Q: What does r2SCAN meta-GGA give for AlO<sub>6</sub>Y<sub>3</sub> (R-3)?
A: The hole mass (in the ab plane) is 2.5 m_e and the hole mass (along c) is 2.0 m_e.

Task: estimate the r2SCAN meta-GGA result for Ba8RhPd2Pt (Cmmm).
Answer: electrons per atom (filled shells, Ba 5p) 6.0, band centre from the Fermi level (filled shells, Ba 5p) -13.97 eV, electrons per atom (filled shells, Rh 4d) 9.1, band centre from the Fermi level (filled shells, Rh 4d) -1.52 eV, electrons per atom (filled shells, Pd 4d) 9.7 and band centre from the Fermi level (filled shells, Pd 4d) -2.65 eV

Task: estimate the HSE06 hybrid DFT result for S<sub>4</sub>SnSr<sub>3</sub> (Pmm2).
Answer: computed band gap 1.13 eV

Task: estimate the r2SCAN meta-GGA result for Ir<sub>2</sub>Y<sub>2</sub>Zr<sub>3</sub> (C2/m).
Answer: mean Bader basin volume (Y) 18.0 Å³, mean Bader basin volume (Zr) 20.5 Å³ and mean Bader basin volume (Ir) 31.9 Å³

Task: estimate the r2SCAN meta-GGA result for Fe<sub>2</sub>ScSi<sub>2</sub> (I4/mmm).
Answer: magnetisation 0.79 T and spin polarisation at Fermi level 7 %

Q: What does HSE06 hybrid DFT give for Li4GaAl3O8 (R-3m)?
A: The computed band gap with spin-orbit coupling is 7.47 eV.

Q: What does HSE06 hybrid DFT give for C<sub>7</sub>H<sub>3</sub>NO<sub>6</sub>U (P2<sub>1</sub>2<sub>1</sub>2<sub>1</sub>)?
A: The computed band gap is 4.69 eV.

Q: What does r2SCAN meta-GGA give for Ga<sub>3</sub>Ge<sub>2</sub>PtSc<sub>2</sub>Y (Amm2)?
A: The unscreened plasma energy of free electrons is 3.09 eV, the least unscreened plasma energy over polarisations is 2.91 eV, the lowest plasmon is 15.29 eV, the sunlight absorbed by an opaque piece is 47 %, the daylight through a 10 nm film is 19 % and the width of hyperbolic range is 0.00 eV.